Simulation summary

Compound & Space group & System & Method & Remark & Result \\
\hline
monoclinic Ag$_2$MgGeSeTe$_3$ & Cm, No. 8 & - & PET-MAD-S 1.6 (machine-learned potential) & without LO-TO splitting & highest Γ-point phonon frequency 264 cm^-1 \\
tetragonal RuPt$_2$Li & P4/mmm, No. 123 & on the lattice of RuPt2Au & optPBE-vdW & - & density of states within about 0.2 eV of the Fermi energy 1.017 states/eV per atom; Fermi velocity averaged over the Fermi surface 3.651 10⁵ m/s \\
orthorhombic AlZrZnSn & Pmmm, No. 47 & - & PET-MAD-S 1.6 (machine-learned potential) & - & frequency of the lowest Γ-point optical mode (negative values denote imaginary frequencies) 116.6 cm^-1 \\
trigonal ordered NbSe$_{1.75}$S$_{0.25}$ & P3m1, No. 156 & - & r2SCAN+D3(BJ) & - & density ρ 6.119 g/cm3; mean nearest-neighbor separation 2.555 angstrom; cell parameter a 6.940 angstrom; c 6.224 angstrom; Se–neighbour distance averaged over the 3 closest atoms 2.600 angstrom; S–neighbour distance averaged over the 3 closest atoms 2.468 angstrom \\